Calculated properties

| formula | theory | result |
|---|---|---|
| chalcopyrite zinc germanium phosphide | r2SCAN | average second-order on-site IFC of Zn atoms 119 N/m; average second-order on-site IFC of Ge atoms 217 N/m; average second-order on-site IFC of P atoms 197 N/m |
| α-lithium hexafluorovanadate(III) | r2SCAN+U and HSE06 | static dielectric constant ε0 7.5 |